crystal; symmetry; system; method; result
monoclinic Na3B3O4(OH)4; Cc, monoclinic; negative charge carriers (e⁻); HSE06+SOC; "Seebeck coefficient at 600 K (doping 1e+18 per cm³) -507 μV/K; Seebeck coefficient at 600 K (doping 1e+19 per cm³) -311 μV/K; Seebeck coefficient at 600 K (doping 1e+20 per cm³) -134 μV/K"
rhombohedral Sr2LaBiO6; R-3, rhombohedral; positive charge carriers (holes); r2SCAN+SOC; "Seebeck coefficient at 600 K (doping 1e+18 per cm³) 837 μV/K; Seebeck coefficient at 600 K (doping 1e+19 per cm³) 639 μV/K; Seebeck coefficient at 600 K (doping 1e+20 per cm³) 441 μV/K; Seebeck coefficient at 600 K (doping 1e+21 per cm³) 248 μV/K"